Computed values

1. defect chalcopyrite HgAl$_{2}$Se$_{4}$ in I$\bar{4}$: DFT (PBEsol) C33 53.70 GPa, C44 29.62 GPa, Poisson's ratio (Voigt–Reuss–Hill average) 0.267, speed of sound (longitudinal, polycrystalline) 3.450 km/s, transverse wave speed c$_{T}$ in a polycrystalline solid 1.945 km/s, Debye temperature Θ$_{D}$ from the average sound velocity 219.3 K
2. hexagonal Zr$_{2}$TaHfN$_{4}$ in P$\bar{6}$m2: r2SCAN meta-GGA C33 563.2 GPa, C44 131.1 GPa, Poisson's ratio (Voigt–Reuss–Hill average) 0.253, speed of sound (longitudinal, polycrystalline) 6.878 km/s, transverse wave speed c$_{T}$ in a polycrystalline solid 3.957 km/s, Debye temperature Θ$_{D}$ from the average sound velocity 579.2 K